DFT results

native-oxide model for ruthenium consisting of a disordered RuO2 layer on Ru(0001) with 3.8 OH per square nanometre, reaction Ru(tmm)(CO)3 → Ru(tmm)(CO)2* + CO* (and then CO leaves to the gas; Ru(tmm)(CO)3 = tricarbonyl(trimethylenemethane)ruthenium), slab cell with a surface area of 1.57 nm²
functional: r2SCAN+rVV10
remark: this method missed its lab check on barriers; includes a change of the surface's moments; one patch of a glass that a learned potential made; the adsorbed molecule has a nearly broken bond
activation energy from the adsorbed state: 1.37 eV

bare Cu(111) surface, I atom (bonded to C, and to 2 Cu of the surface) of intact adsorbed EtI, adsorbate coverage of 1.14 per nm²
functional: PBEsol ΔSCF on r2SCAN+rVV10 geometries
remark: not checked against measurements
core-level I 3d5/2 binding-energy shift (relative to I bonded to C in gaseous EtI, after adding the adsorbate-free surface's work function): -1.06 eV

SiFI3–MoSi2(110) adsorption system (tetragonal substrate, molybdenum/silicon surface termination)
functional: rev-vdW-DF2
remark: this method missed its lab check
ΔE_ads (negative for stable adsorption): -3.13 eV
formation energy with HF(g), SiH4(g), HI(g) and H2(g) as reference species: -6.30 eV

O-vacancy defect near the interface of an amorphous SiO2 film on amorphous InGaZnO4, 2.2 Å into the amorphous InGaZnO4 from interface 2, total charge +2, reaction: H in the O vacancy + H on a nearby anion → the vacancy + H2
functional: HISS + transition-state theory with a kT/h prefactor
remark: one path at one site in one model; the reactants have a lower arrangement; not checked against measurements
base-10 logarithm of the zero-point-corrected forward rate in s⁻¹ at 125 °C: -1.4
base-10 logarithm of the zero-point-corrected forward rate in s⁻¹ at 400 °C: 4.7